* Sr2Bi2O2S3 in C2/m, (010) surface, 5.9 Å film: HSE06 surface energy per unit area 0.86 J/m2